First-principles data

PBEsol run on Ba2SrZr3O9 (Pmm2) finished: ρ = 5.965 g/cm^3, ⟨d_NN⟩ = 2.228 Å, a-axis length = 4.165 Å, b = 12.49 Å, lattice parameter c = 4.174 Å, mean Zr-site bond distance (CN = 6) = 2.085 Å
r²SCAN run on Sn3Si (Pmma) finished: ρ = 5.135 g/cm^3, ⟨d_NN⟩ = 2.684 Å, a-axis length = 4.434 Å, b = 4.435 Å, lattice parameter c = 12.64 Å, mean Sn-site bond distance (CN = 4) = 2.750 Å